Simulation summary

* ScBiSb2Te6 [R3m]: r2SCAN+rVV10 calculated smallest direct gap 0.671 eV
* Hf2N2Se [P63/mmc], +0.75% biaxial strain in the (0001) plane: DSH calculated smallest direct gap 2.852 eV
* HgTl2PbCl4 [C2/m], -3% biaxial strain in the (100) plane: r2SCAN0 calculated smallest direct gap 3.997 eV
* Cu2Al2S3Te [C2], +2.25% biaxial strain in the (100) plane: PBEsol calculated smallest direct gap 1.022 eV
* KIrS2 [R3m], +1.5% uniaxial strain along [0001]: HSE06 calculated smallest direct gap 2.425 eV, energy relative to the unstrained cell 1.241 meV/atom, uniaxial stress, positive in tension 1.314 GPa
* Al4BAs5 [R3m]: MGGAC calculated smallest direct gap 1.212 eV
* Li7O2Cl3 [I4/mmm], at 3 GPa: HSE06 calculated smallest direct gap 6.872 eV
* Zn2CdS2Se [Cmc21]: B3PW91 calculated smallest direct gap 2.837 eV
* RbScIn2I6 [R3], on the lattice of RbYIn2I6: PBEsol calculated smallest direct gap 1.676 eV
* Zn4SiGeO8 [F-43m]: HSE06 calculated smallest direct gap 3.941 eV
* aluminum monophosphide [P42/mnm], -1.5% uniaxial strain along [001]: evGW@r2SCAN calculated smallest direct gap 3.147 eV; vs observed: unstrained AlP (zincblende, F-43m): smallest direct gap 3.58 eV (300 K)
* full-Heusler TaFe2Al, +0.8% biaxial strain in the (110) plane: HSE12s calculated smallest direct gap 1.749 eV
* MgCdZn3S5 [R3m], +2% biaxial strain in the (0001) plane, other dimensions held: r2SCAN+D4 calculated smallest direct gap 2.257 eV
* ScAlF6 [Fm-3m]: HSE06 calculated smallest direct gap 9.242 eV
* LaAlTa2O8 [Imm2]: CAM-B3LYP calculated smallest direct gap 7.856 eV
* Ac3H3I2ClBr3 [Cm]: HSE06+D3(BJ) calculated smallest direct gap 4.892 eV